Simulation summary

| formula | case | functional | remark | T_min of the ALD window (scan range 50–400 °C) [°C] |
|---|---|---|---|---|
| EBCHDRu/O3 thermal ALD process for Ru on Ru(10-11) | doses: 10 Pa for 2 s then 100 Pa for 10 s, with 5 s purges, PhEt: ethylbenzene, chd: 1,3-cyclohexadiene | a mean-field microkinetic model on rev-vdW-DF2 (worse than guessing on published processes) | this model missed its lab check; the model has no sink for the precursor's carbon, so any that stays limits growth; saturation is unsure, as dense layers rebuild the surface; rests on which adsorbates are assumed to crowd each other; the precursor may go on decomposing, so the real window may end far lower; the film may be impure; near this end, the lack of growth may be false, as a ligand can't leave in the model | 200 |